Computed values

FeO [C2/c] by HSE06 hybrid DFT -> ΔEf -1.5 eV/atom [measured: FeO (wustite, Fm-3m): formation enthalpy = -1.38 eV/atom (298 K)]
CN₃Y₈ [R-3m] by r2SCAN meta-GGA -> ΔEf -1.0 eV/atom